Calculated properties

We ran r2SCAN on scandium oxide (Sc₅O₇) in C2/m and found that its plasma energy ħω_p (r2SCAN) is 2.48 eV, its ρ(300 K) for 8 nm × 8 nm wire from r2SCAN is 42.7 micro-ohm cm, its phonon contribution to the resistivity at 77 K (Ziman formula, r2SCAN meta-GGA) is 2.86 micro-ohm cm, its τ_Drude (300 K, r2SCAN) is 14.2 fs, its r2SCAN phonon-limited TCR at 300 K is 0.480 % per K and its resistivity anisotropy ρ_max/ρ_min is 6.27.
When intermetallic Th₂NiIr in P2₁/m is calculated with r2SCAN, the plasma energy ħω_p (r2SCAN) is 5.08 eV, the ρ(300 K) for 8 nm × 8 nm wire from r2SCAN is 24.4 micro-ohm cm, the phonon contribution to the resistivity at 77 K (Ziman formula, r2SCAN meta-GGA) is 3.43 micro-ohm cm, the τ_Drude (300 K, r2SCAN) is 11.8 fs, the r2SCAN phonon-limited TCR at 300 K is 0.343 % per K and the resistivity anisotropy ρ_max/ρ_min is 1.60.
We ran the bands' velocities (r²SCAN, with PBEsol's spin-orbit correction) on hafnium niobium carbide (HfNb₂C₂) in R3̄m (spin-orbit: if heavy) and found that its plasma energy ħω_p (r2SCAN) is 3.61 eV.
When A15 SbV₃ is calculated with the bands' velocities (r²SCAN, with PBEsol's spin-orbit correction), the plasma energy ħω_p (r2SCAN) is 1.79 eV.
We ran the bands' velocities (r²SCAN, with PBEsol's spin-orbit correction) on SrTa2Ir2 in I4/mmm and found that its plasma energy ħω_p (r2SCAN) is 3.78 eV.
When intermetallic YCu₄Zn in P6̄m2 is calculated with r2SCAN, the plasma energy ħω_p (r2SCAN) is 5.95 eV, the ρ(300 K) for 8 nm × 8 nm wire from r2SCAN is 18.1 micro-ohm cm, the phonon contribution to the resistivity at 77 K (Ziman formula, r2SCAN meta-GGA) is 3.17 micro-ohm cm, the τ_Drude (300 K, r2SCAN) is 8.3 fs, the r2SCAN phonon-limited TCR at 300 K is 0.350 % per K and the ratio of the largest to the smallest principal resistivity calculated with r2SCAN is 1.65.
We ran the bands' velocities (r²SCAN, with PBEsol's spin-orbit correction) on intermetallic Ti₂MoIr in Fm3̄m and found that its plasma energy ħω_p (r2SCAN) is 5.17 eV.
We ran r2SCAN on Sr2PdCu in P21/m and found that its plasma energy ħω_p (r2SCAN) is 3.84 eV, its ρ(300 K) for 8 nm × 8 nm wire from r2SCAN is 19.0 micro-ohm cm, its resistivity due to phonon scattering at 77 K, calculated with Ziman's formula is 2.80 micro-ohm cm, its τ_Drude (300 K, r2SCAN) is 24.7 fs, its r2SCAN phonon-limited TCR at 300 K is 0.344 % per K and its ratio of the largest to the smallest principal resistivity calculated with r2SCAN is 2.75.
When zirconium niobium aluminum carbide (ZrNb₂AlC₂) in P6₃/mmc is calculated with r2SCAN, the plasma energy ħω_p (r2SCAN) is 3.78 eV, the ρ(300 K) for 8 nm × 8 nm wire from r2SCAN is 26.0 micro-ohm cm, the phonon contribution to the resistivity at 77 K (Ziman formula, r2SCAN meta-GGA) is 1.49 micro-ohm cm, the τ_Drude (300 K, r2SCAN) is 18.2 fs, the r2SCAN phonon-limited TCR at 300 K is 0.477 % per K and the ratio of the largest to the smallest principal resistivity calculated with r2SCAN is 4.75.
We ran the bands' velocities (r²SCAN, with PBEsol's spin-orbit correction) on Hf3SiN in Cmcm and found that its plasma energy ħω_p (r2SCAN) is 3.40 eV.
We ran r2SCAN on S₄SiY₅ in I4/m and found that its plasma energy ħω_p (r2SCAN) is 4.96 eV, its ρ(300 K) for 8 nm × 8 nm wire from r2SCAN is 31.4 micro-ohm cm, its phonon contribution to the resistivity at 77 K (Ziman formula, r2SCAN meta-GGA) is 2.82 micro-ohm cm, its τ_Drude (300 K, r2SCAN) is 9.9 fs, its r2SCAN phonon-limited TCR at 300 K is 0.371 % per K and its ratio of the largest to the smallest principal resistivity calculated with r2SCAN is 1.18.
We ran r2SCAN on Ho3Cd8 in R-3m and found that its plasma energy ħω_p (r2SCAN) is 2.89 eV, its ρ(300 K) for 8 nm × 8 nm wire from r2SCAN is 56.9 micro-ohm cm, its phonon contribution to the resistivity at 77 K (Ziman formula, r2SCAN meta-GGA) is 7.75 micro-ohm cm, its Drude transport lifetime τtr at T = 300 K is 16.6 fs, its r2SCAN phonon-limited TCR at 300 K is 0.342 % per K and its ratio of the largest to the smallest principal resistivity calculated with r2SCAN is 2.87.
We ran r2SCAN on yttrium tantalum nitride (YTaN₂) in Pnma and found that its plasma energy ħω_p (r2SCAN) is 1.64 eV, its ρ(300 K) for 8 nm × 8 nm wire from r2SCAN is 100.6 micro-ohm cm, its phonon contribution to the resistivity at 77 K (Ziman formula, r2SCAN meta-GGA) is 6.94 micro-ohm cm, its τ_Drude (300 K, r2SCAN) is 27.6 fs, its r2SCAN phonon-limited TCR at 300 K is 0.446 % per K and its resistivity anisotropy ρ_max/ρ_min is 2.03.
When intermetallic SmCoIn₅ in P4/mmm is calculated with r2SCAN, the plasma energy ħω_p (r2SCAN) is 4.37 eV, the ρ(300 K) for 8 nm × 8 nm wire from r2SCAN is 26.8 micro-ohm cm, the phonon contribution to the resistivity at 77 K (Ziman formula, r2SCAN meta-GGA) is 2.44 micro-ohm cm, the τ_Drude (300 K, r2SCAN) is 19.6 fs, the r2SCAN phonon-limited TCR at 300 K is 0.350 % per K and the ratio of the largest to the smallest principal resistivity calculated with r2SCAN is 2.02.
We ran r2SCAN on Hf5ZrN5 in C2/m and found that its plasma energy ħω_p (r2SCAN) is 4.11 eV, its ρ(300 K) for 8 nm × 8 nm wire from r2SCAN is 56.3 micro-ohm cm, its phonon contribution to the resistivity at 77 K (Ziman formula, r2SCAN meta-GGA) is 4.30 micro-ohm cm, its τ_Drude (300 K, r2SCAN) is 7.8 fs, its relative temperature coefficient of the electron-phonon resistivity, d(ln ρ)/dT, at 300 K is 0.423 % per K and its ratio of the largest to the smallest principal resistivity calculated with r2SCAN is 1.45.
We ran r2SCAN on vanadium carbide (V₅C₂) in C2/c and found that its plasma energy ħω_p (r2SCAN) is 2.12 eV, its ρ(300 K) for 8 nm × 8 nm wire from r2SCAN is 67.7 micro-ohm cm, its phonon contribution to the resistivity at 77 K (Ziman formula, r2SCAN meta-GGA) is 6.89 micro-ohm cm, its τ_Drude (300 K, r2SCAN) is 14.6 fs, its r2SCAN phonon-limited TCR at 300 K is 0.411 % per K and its ratio of the largest to the smallest principal resistivity calculated with r2SCAN is 2.68.
We ran the bands' velocities (r²SCAN, with PBEsol's spin-orbit correction) on Zr10Ga3Bi3 in P-62m and found that its plasma energy ħω_p (r2SCAN) is 2.40 eV.
When hafnium mercury nitride (Hf₂HgN) in P6₃/mmc is calculated with r2SCAN, the plasma energy ħω_p (r2SCAN) is 4.40 eV, the ρ(300 K) for 8 nm × 8 nm wire from r2SCAN is 28.7 micro-ohm cm, the phonon contribution to the resistivity at 77 K (Ziman formula, r2SCAN meta-GGA) is 3.20 micro-ohm cm, the τ_Drude (300 K, r2SCAN) is 12.9 fs, the r2SCAN phonon-limited TCR at 300 K is 0.382 % per K and the ratio of the largest to the smallest principal resistivity calculated with r2SCAN is 2.46.
When zirconium lead silicide (Zr₅Pb₃Si) in P6₃/mcm is calculated with r2SCAN, the plasma energy ħω_p (r2SCAN) is 2.70 eV, the ρ(300 K) for 8 nm × 8 nm wire from r2SCAN is 46.2 micro-ohm cm, the phonon contribution to the resistivity at 77 K (Ziman formula, r2SCAN meta-GGA) is 10.80 micro-ohm cm, the Drude transport lifetime τtr at T = 300 K is 10.54 fs, the r2SCAN phonon-limited TCR at 300 K is 0.359 % per K and the ratio of the largest to the smallest principal resistivity calculated with r2SCAN is 2.63.
We ran r2SCAN on samarium zinc germanide (SmZnGe) in P6₃/mmc and found that its plasma energy ħω_p (r2SCAN) is 2.69 eV, its ρ(300 K) for 8 nm × 8 nm wire from r2SCAN is 58.5 micro-ohm cm, its phonon contribution to the resistivity at 77 K (Ziman formula, r2SCAN meta-GGA) is 7.11 micro-ohm cm, its τ_Drude (300 K, r2SCAN) is 16.9 fs, its relative temperature coefficient of the electron-phonon resistivity, d(ln ρ)/dT, at 300 K is 0.353 % per K and its ratio of the largest to the smallest principal resistivity calculated with r2SCAN is 2.74.
When intermetallic Sc₅Ni₂Al₃ in Cmcm is calculated with r2SCAN, the plasma energy ħω_p (r2SCAN) is 2.17 eV, the ρ(300 K) for 8 nm × 8 nm wire from r2SCAN is 96.5 micro-ohm cm, the phonon contribution to the resistivity at 77 K (Ziman formula, r2SCAN meta-GGA) is 12.73 micro-ohm cm, the Drude transport lifetime τtr at T = 300 K is 12.58 fs, the r2SCAN phonon-limited TCR at 300 K is 0.367 % per K and the ratio of the largest to the smallest principal resistivity calculated with r2SCAN is 1.42.
When Sc₅SiTe₅ in C2/m is calculated with the bands' velocities (r²SCAN, with PBEsol's spin-orbit correction), the plasma energy ħω_p (r2SCAN) is 2.51 eV.
We ran r2SCAN on SrRh4Si3 in P4/mmm and found that its plasma energy ħω_p (r2SCAN) is 4.25 eV, its ρ(300 K) for 8 nm × 8 nm wire from r2SCAN is 31.8 micro-ohm cm, its phonon contribution to the resistivity at 77 K (Ziman formula, r2SCAN meta-GGA) is 2.34 micro-ohm cm, its τ_Drude (300 K, r2SCAN) is 16.7 fs, its r2SCAN phonon-limited TCR at 300 K is 0.377 % per K and its ratio of the largest to the smallest principal resistivity calculated with r2SCAN is 1.04.
When intermetallic LaNiIn₄ in Cmcm is calculated with r2SCAN, the plasma energy ħω_p (r2SCAN) is 4.12 eV, the ρ(300 K) for 8 nm × 8 nm wire from r2SCAN is 36.1 micro-ohm cm, the phonon contribution to the resistivity at 77 K (Ziman formula, r2SCAN meta-GGA) is 4.72 micro-ohm cm, the Drude transport lifetime τtr at T = 300 K is 12.45 fs, the r2SCAN phonon-limited TCR at 300 K is 0.345 % per K and the ratio of the largest to the smallest principal resistivity calculated with r2SCAN is 2.18.
We ran the bands' velocities (r²SCAN, with PBEsol's spin-orbit correction) on hafnium nickel antimonide (Hf₆NiSb₂) in P6̄2m and found that its plasma energy ħω_p (r2SCAN) is 3.27 eV.
We ran r2SCAN on intermetallic Sr₃Mg₇Ga₄ in C2/m and found that its plasma energy ħω_p (r2SCAN) is 3.36 eV, its ρ(300 K) for 8 nm × 8 nm wire from r2SCAN is 45.6 micro-ohm cm, its phonon contribution to the resistivity at 77 K (Ziman formula, r2SCAN meta-GGA) is 6.63 micro-ohm cm, its τ_Drude (300 K, r2SCAN) is 11.4 fs, its r2SCAN phonon-limited TCR at 300 K is 0.356 % per K and its ratio of the largest to the smallest principal resistivity calculated with r2SCAN is 1.52.
We ran r2SCAN on hafnium gallium germanide (Hf₄GaGe) in I422 and found that its plasma energy ħω_p (r2SCAN) is 3.58 eV, its ρ(300 K) for 8 nm × 8 nm wire from r2SCAN is 27.8 micro-ohm cm, its phonon contribution to the resistivity at 77 K (Ziman formula, r2SCAN meta-GGA) is 5.51 micro-ohm cm, its τ_Drude (300 K, r2SCAN) is 12.2 fs, its r2SCAN phonon-limited TCR at 300 K is 0.354 % per K and its ratio of the largest to the smallest principal resistivity calculated with r2SCAN is 2.24.
When As₂Sc₅Se₄ in C2/m is calculated with r2SCAN, the plasma energy ħω_p (r2SCAN) is 2.87 eV, the ρ(300 K) for 8 nm × 8 nm wire from r2SCAN is 70.1 micro-ohm cm, the phonon contribution to the resistivity at 77 K (Ziman formula, r2SCAN meta-GGA) is 3.40 micro-ohm cm, the τ_Drude (300 K, r2SCAN) is 20.8 fs, the r2SCAN phonon-limited TCR at 300 K is 0.379 % per K and the ratio of the largest to the smallest principal resistivity calculated with r2SCAN is 1.42.
When yttrium gold telluride (Y₂AuTe) in Cmcm is calculated with the bands' velocities (r²SCAN, with PBEsol's spin-orbit correction), the plasma energy ħω_p (r2SCAN) is 2.46 eV.
We ran r2SCAN on ruthenium gallium germanide (Ru₃GaGe₂) in P4/mmm and found that its plasma energy ħω_p (r2SCAN) is 6.44 eV, its ρ(300 K) for 8 nm × 8 nm wire from r2SCAN is 17.0 micro-ohm cm, its phonon contribution to the resistivity at 77 K (Ziman formula, r2SCAN meta-GGA) is 1.27 micro-ohm cm, its τ_Drude (300 K, r2SCAN) is 16.5 fs, its r2SCAN phonon-limited TCR at 300 K is 0.356 % per K and its ratio of the largest to the smallest principal resistivity calculated with r2SCAN is 1.18.
We ran r2SCAN on titanium tantalum carbide (Ti₃Ta₂C₄) in C2/m and found that its plasma energy ħω_p (r2SCAN) is 3.25 eV, its ρ(300 K) for 8 nm × 8 nm wire from r2SCAN is 38.5 micro-ohm cm, its phonon contribution to the resistivity at 77 K (Ziman formula, r2SCAN meta-GGA) is 2.73 micro-ohm cm, its Drude transport lifetime τtr at T = 300 K is 16.0 fs, its r2SCAN phonon-limited TCR at 300 K is 0.463 % per K and its ratio of the largest to the smallest principal resistivity calculated with r2SCAN is 1.83.
We ran r2SCAN on intermetallic HfPd₆Sn in P4/mmm and found that its plasma energy ħω_p (r2SCAN) is 3.22 eV, its ρ(300 K) for 8 nm × 8 nm wire from r2SCAN is 40.6 micro-ohm cm, its phonon contribution to the resistivity at 77 K (Ziman formula, r2SCAN meta-GGA) is 2.99 micro-ohm cm, its τ_Drude (300 K, r2SCAN) is 29.3 fs, its relative temperature coefficient of the electron-phonon resistivity, d(ln ρ)/dT, at 300 K is 0.350 % per K and its ratio of the largest to the smallest principal resistivity calculated with r2SCAN is 1.23.